r2SCAN+rVV10 gives the band of the skeletal bend at CH bonded to two C and Ru (mixed with the bend of CH bonded to two C and Ru; skeletal bend at Ru bonded to five C and four Mo; the higher in wavenumber of 2 such; 2 modes per cell) at the reacting site after the step RuCp2 → Ru(C5H5)* + C5H5* on Mo(110) (clean) (simulation cell of 1.1 nm²) (remark: the product may have lower forms) a relative weight of the specified vibration in the band of 55 %.

DFT-r2SCAN predicts that a Zn atom (bonded to 5 O at 1.96 to 2.13 Å) in amorphous In-Zn oxide (In:Zn = 1:3) (defect-free, quenched sample 7) (remark: such values missed their lab check; a learned potential made the glass; the sign means little, as η is near 1) has a ⁶⁷Zn quadrupole coupling constant (C_Q) of 10.3 MHz and a quadrupole asymmetry parameter η of 0.90.

G0W0@ωB97X-D3(BJ)//ωB97X-D3(BJ) gives gaseous SiH3(dmae) (name: (2-dimethylaminoethoxy)silane) an ionization energy of occupied level 1, counted from the highest, degenerate levels grouped of 9.1 eV, an ionization energy of occupied level 2, counted from the highest, degenerate levels grouped of 10.5 eV, an ionization energy of occupied level 3, counted from the highest, degenerate levels grouped of 11.0 eV, an ionization energy of occupied level 4, counted from the highest, degenerate levels grouped of 12.0 eV, an ionization energy of occupied level 5, counted from the highest, degenerate levels grouped of 12.4 eV and an ionization energy of occupied level 6, counted from the highest, degenerate levels grouped of 13.3 eV.

BEEF-vdW on rescaled rev-vdW-DF2 geometries predicts that one Mo atom replacing an Si atom in the topmost plane of the C54-TiSi2(131) surface terminated by both Si and Ti (c > b > a cell setting) (remark: the same calculation in rev-vdW-DF2 missed its lab check on pure metals) has a reaction energy ΔE for host + Mo(s) → Mo-substituted host + Si(s) of 1.65 eV and a ΔE_seg (this site minus the equivalent site at 4.6 Å depth) of -0.04 eV.

DFT-r2SCAN predicts that an O atom (bonded to 2 Ga and 1 Zn; 3.11 Å from the defect) at an O vacancy holding one H (charge -1; as H on metal; the missing O was bonded to 2 Ga and 1 Zn; nearest metals Zn at 1.8 Å, Ga at 1.8 Å, Ga at 2.4 Å, Ga at 3.0 Å and Ga at 3.2 Å) in amorphous ternary oxide containing gallium and zinc in a mole ratio of 2 to 1 (remark: such values missed their lab check; a learned potential made the glass; it may ionize in a larger cell; metals trap two of the electrons) has a nuclear quadrupole coupling constant C_Q of ¹⁷O of -4.42 MHz and a quadrupole asymmetry parameter η of 0.83.

DFT-r2SCAN gives a-In-Zn-O (In:Zn = 5:1) containing an O_i defect (at a site where it sits at charge 0 as a peroxide ion, one O bonded to In at 2.13 and 2.21 Å, the other O to In at 2.14, 2.33 and 2.63 Å, E_F at the CBM, referenced to ½O2) (remark: a learned potential made the glass; not checked against measurements, and a related check on crystals missed; a single hole may be bound too weakly; one site in one model; includes a lasting rearrangement of the glass) a defect formation energy, q = -1 of 0.68 eV.

DFT-r2SCAN gives a Pd-on-Ti substitution in tetragonal strontium titanate [I4/mcm] (total spin moment of 0 μB in the 0 charge state and 1 μB in the -1 charge state) (remark: depends on the cell's size; may include a distortion of the host itself; this method missed its lab check) an ε(-/0) − E_v of 1.78 eV and an E_c − ε(-/0) of 0.52 eV.

RPBE on rescaled r2SCAN geometries predicts that a free-standing wire, 1.05 nm across and running along [110], of cubic platinum dialuminide [Fm-3m] (wire stoichiometry Al14Pt7, 21 atoms in the 1D unit cell, temperature 300 K, axial current flow) (remark: not checked against measurements; partly reconstructed from the ideal cut) has a ballistic conductance G with a rigid -0.2 eV shift of the Fermi level of 6.09 G₀, a ballistic conductance G with a rigid -0.1 eV shift of the Fermi level of 6.07 G₀, a ballistic conductance G with a rigid +0.1 eV shift of the Fermi level of 6.54 G₀ and a ballistic conductance G with a rigid +0.2 eV shift of the Fermi level of 5.05 G₀.

r2SCAN+rVV10 predicts that the etch step *Sn + *OH + HF(g) + HF(g) → *Sn-F + HF(g) + H2O(g) (HF turning OH into H2O, with a second HF as the proton's relay) on hydroxylated rutile SnO2(110), with 4.7 terminal OH and 4.7 bridging OH per nm² (in-plane cell area of 1.29 nm²) (remark: sensitive to the slab's thickness) has a vibrational zero-point correction to ΔE‡ with respect to the pre-reaction adsorption complex of 0.02 eV, a ZPE correction to the transition-state energy relative to the separated reactants of 0.17 eV, a ΔZPE for co-adsorption of both molecules prior to reaction of 0.15 eV and a zero-point energy correction to the reaction energy from separated reactants to separated products of 0.00 eV.

r2SCAN on HSE06 geometries predicts that a B-on-Si substitution next to the O vacancy in tetragonal hafnium silicate [I41/amd] (charge +2, spin 1/2, about Cs symmetry, nucleus: B with 3 O at 1.34 to 1.41 Å, part of the defect, 1.41 Å from the atom with the most spin) has a C_Q(¹¹B) of 3.22 MHz and a site spin magnetisation (Voronoi-cell integration) of -0.020 electrons.

DFT-r2SCAN gives a Zr-on-Y substitution in cubic yttrium oxide [Ia-3] (on Y bonded to 6 O at 2.28 Å on average, magnetization 1 μB per cell at charge 0 and 0 μB per cell at charge -1, not the lowest-energy form at charge 0) (remark: such values missed their lab check) a reorganization energy in charge state 0, from the optimized geometry of charge state -1 of 1.05 eV, a HR factor, q = 0, starting at the q = -1 geometry of 29, an accepting-mode phonon energy ħΩ for charge state 0, along the 0/-1 configuration coordinate of 31 meV and an accepting-mode phonon energy ħΩ for charge state -1, along the 0/-1 configuration coordinate of 26 meV.

LAK ΔSCF on r2SCAN geometries predicts that an O atom (bonded to 1 Si at 1.57 Å and 1 La at 2.24 Å with an angle of 120°; bonded to the added La; 3.5 Å into the amorphous SiO2 from the electrode's outer plane) at La on Si's site (3.9 Å into the amorphous SiO2 from the electrode's outer plane) in a stack of Mo(110)–amorphous SiO2–Mo(110) junction with O added at an areal density of 1.8 nm⁻² (remark: atoms' shifts narrowly missed their lab check; one small model of the interface; the stack has a lower, rebuilt form; includes a wider rearrangement of the stack; atoms move off their sites; the shift's zero is unsure by a few tenths of an eV) has a ΔE_B(O 1s) relative to the mean E_B 3 to 5.5 Å from the metal in amorphous SiO2 without the defect of -2.78 eV.

HSE06 on r2SCAN+rVV10 geometries gives the polar Pca2₁ phase of Hf0.5Zr0.5O2 with 6.25 cat.% Al and 6.25 cat.% Ta (lattice-matched to the polar phase's (001) plane under -2% biaxial strain, own minimum-energy orientation, cation disorder from a single Hf14Zr14Al2Ta2O64 SQS) (remark: not checked against measurements) an E_HOMO − E_HOMO(polar Pca2_1 film), anion-aligned of -0.06 eV and an E_CBM − E_CBM(polar Pca21 film), aligned at the anions of -0.03 eV.

r2SCAN+rVV10 gives HF/hexagonal La2O3(0001) at 11.6 HF nm⁻², from the clean surface (cell area 1.20 nm²) (remark: a rebuilt layer, which a real surface needn't reach) a shift of the vacuum level from the unmodified surface, relative to the potential deep in the slab of -0.38 eV.

RPBE//rev-vdW-DF2 predicts that Si2H6 adsorbed on Co/Si-terminated CoSi(100) precovered with 1.3 iPr-amd per nm² (1.56 nm² cell, iPr-amd: N,N'-diisopropylacetamidinate) (remark: the same calculation in rev-vdW-DF2 missed its lab check on clean surfaces; it may split as it lands) has an adsorption energy, with more negative values meaning stronger binding of -0.72 eV.

optB88-vdW//rev-vdW-DF2 predicts that the reaction Ru(dmpd)2* → Ru(CH3C(CH2)CHC(CH2)CH2)(dmpd)* + H* on Ru(10-15) precovered with 11.8 H per nm² (1.69 nm² cell, dmpd: 2,4-dimethylpentadienyl) (remark: the same calculation in rev-vdW-DF2 missed its lab check on clean surfaces' barriers; an adsorbed state may be short-lived) has an activation energy from the adsorbed reactant of 0.87 eV.

HSE06-D3(BJ)//r2SCAN+rVV10 gives the etch step *PH2 + *PH → *P + PH3(g) (PH3 forming from PH2 and a neighbouring PH; once the site has reacted with 3 HCl) on pristine GaP(110) (in-plane cell area of 1.25 nm²) (remark: not checked against measurements; the initial surface may have a lower form; the product's form varies between like surfaces) a reaction energy E_rxn with the separated products as the final state of 2.53 eV and a reaction energy, products adsorbed (before desorption) of 1.33 eV.

r2SCAN+rVV10 gives the etch step (*Si)2SiCl2 → the surface without it + SiCl2(g) (SiCl2 leaving; once the site has reacted with 1 Cl2) on Si(111), with one Cl on each top Si atom (1.15 nm² cell) (remark: a structure isn't fully relaxed; an adsorbed atom starts beneath the surface; includes the strain of a crowded layer; its electronic state is in doubt) a Si-Si distance at the transition state (a bond that the reaction breaks, shorter of two) of 3.06 Å, a Si-Si distance at the transition state (a bond that the reaction breaks, longer of two) of 3.50 Å and a lower bound on the magnitude of the transition-state imaginary frequency of 99 1/cm.

HISS + transition-state theory with a kT/h prefactor predicts that a Ge-centred dangling bond with Si₂Ge back-bonds near the SiO2/Si0.25Ge0.75(001) interface with Si0.25Ge0.75 at its own relaxed lattice constant (0.9 Å into the Si0.25Ge0.75 from interface 1, total charge 0, reaction: Ge-H + HF → Ge-F + H2) (remark: one path at one site in one model; an end point may not be fully relaxed; not checked against measurements) has a log10 of the ZPE-corrected forward rate constant in s⁻¹ at 125 °C of -10.9, a log10 of the ZPE-corrected forward rate constant in s⁻¹ at 400 °C of -0.9, a log10(k_rev/s⁻¹) with zero-point energy correction at 125 °C of 0.1 and a log10(k_rev/s⁻¹) with zero-point energy correction at 400 °C of 5.5.

rev-vdW-DF2 predicts that the reaction Rh(EtCp)(CO)2* → Rh(EtCp)(CO)* + CO* on Rh(111) precovered with 10.2 O per nm² (1.57 nm² cell) (remark: this method missed its lab check on clean surfaces' barriers) has an activation energy from the adsorbed reactant of 0.25 eV, an energy of the activated complex relative to the reactant in the gas phase of -2.18 eV and a transition-state energy relative to that on the clean surface, both referenced to the gas phase of 1.16 eV.

r2SCAN ΔSCF on r2SCAN+rVV10 geometries predicts that an O atom (bonded to Si of the surface) of reacted O2 (split into O (on N) and O (on Si)) on amorphous Si2N2O terminated with 1.7 NH2, 3.4 OH and 3.4 NH per nm² (adsorbed at an areal density of 0.85/nm²) (remark: not checked against measurements; one small patch, and a learned potential made the glass; the surface is metastable, as it has a lower form; other products may be lower) has a ΔBE_initial(O 1s) vs. O bonded to 2 H in H2O(g) of -0.48 eV.

DFT-HSE06 gives a Pd-on-Ta substitution in B-tantalum pentoxide (μ_i = μ_i(pure element) for every species) (remark: an unsure finite-size correction; a hybrid suits this metal reservoir poorly; not checked against measurements) a defect formation energy of the -5 charge state for E_F at the valence band edge of 26.82 eV.

r2SCAN+rVV10 gives a C atom (bonded to 3 H and C; one of 4 alike) of intact adsorbed Si(OEt)4 on bare monoclinic-phase ZrO2 (-111) substrate (adsorbed at an areal density of 0.75/nm²) a C-H bond distance of 1.09 Å, a bond length d(C-C) of 1.51 Å and a Δz above the uppermost heavy atom of the adsorbate-free surface of 2.3 Å.

HSE06//r2SCAN+rVV10 gives the removal of one surface atom as GaCl3(g) on Cl-covered GaAs(110) at a coverage of 8.9 Cl atoms/nm², starting from the clean surface (cell area 1.35 nm²) (remark: not checked against measurements; a rebuilt layer, which a real surface needn't reach; an upper bound) a removal energy at the easiest site found, with any ligands taken from the surface of 0.21 eV.

PBE0-D3(BJ)//ωB97X-D3(BJ) gives the gas-phase protolysis MoHCp2F + HF → MoCp2F2 + H2 (remark: the same calculation in ωB97M-V missed its lab check on transition metals' reaction enthalpies) a Δ_rH(298 K) of -3.9 kJ/mol.

HISS predicts that a-In-Sn-Zn-O (In:Sn:Zn = 3:1:2) containing an H_i defect (mean value over the sites) (remark: a learned potential made the glass; not checked against measurements) has a lowest single-hop barrier, charge +1, proton hopping to another O of 0.67 eV.

r2SCAN+rVV10 gives the band of the O-H stretch of weakly hydrogen-bonded OH bonded to Si (the higher in wavenumber of 2 such; 2 modes per cell) at the reacting site before the step O-H* + Ru(EtCp)(dmpd) → O-Ru(dmpd)* + EtCpH (dmpd = 2,4-dimethylpentadienyl) on α-cristobalite SiO2(101) surface with 4.9 single silanol groups per nm² (simulation cell of 1.6 nm²) (remark: such values missed their lab check in r2SCAN+rVV10) a harmonic vibrational frequency (intensity-weighted average) of 3773 1/cm and a harmonic frequency with H replaced by D of 2747 1/cm.

r2SCAN+rVV10 gives the band of the bend of OH bonded to three Ti (the lower in wavenumber of 2 such; 5 modes per cell) on TiN(111), with a full layer of O in the places of the next N, and H on one O in three (0.9 nm² cell) (remark: such values missed their lab check in r2SCAN+rVV10; an idealized termination) a lower end of the band's harmonic frequency range of 620 1/cm and a harmonic wave number of the uppermost mode in the band of 627 1/cm.

PBE0-D3(BJ) on r2SCAN+rVV10 geometries predicts that the reaction Ge-S + NH3 → Ge-NH2 + H-S of one molecule with one Ge-S bond in amorphous GeS2 (at one 2.21 Å bond picked as typical, with the attacked Ge bonded to 4 S, and the leaving S to 2 Ge at an angle of 99° to the bond) (remark: not checked against measurements; a learned potential made the glass) has a ΔE(free molecule + empty glass → pre-reaction complex) of -0.63 eV.

BEEF-vdW on rev-vdW-DF2 geometries predicts that an ordered monolayer of the carboxylic acid C3H6O2 (R-COOH → RCOO* + H*, R = ethyl, H* on a surface anion) on pristine AlN(10-10) (areal density 4.32 nm⁻², 2-molecule supercell) (remark: not checked against measurements) has a reaction energy per molecule relative to the uncoated surface and gas-phase molecules (negative = favorable) of -3.95 eV.

r2SCAN+rVV10 gives Sn-substituted Pca2₁ Hf0.5Zr0.5O2, 6.25% of cation sites (lattice-matched to the polar phase's (111) plane under +2% biaxial strain, own minimum-energy orientation, cation disorder from a single Hf15Zr15Sn2O64 SQS) (remark: not checked against measurements) an energy relative to the polar orthorhombic Pca2_1 film of 0.0 meV per formula unit.

rev-vdW-DF2 predicts that the reaction SiH3CH3* → SiH2CH3* + H* on Si-terminated IrSi(011) (axes b < a < c) precovered with 2.5 CH2CHCH2 per nm² (A = 1.57 nm²) has a transition-state Si–H bond length for the bond being broken of 1.63 Å, a magnitude of the imaginary vibrational wavenumber at the saddle point, slab kept rigid of 133 1/cm, a q_Bader(ads) at the TS of 0.05 e and an E_ZPE(TS) − E_ZPE(IS) of -0.03 eV.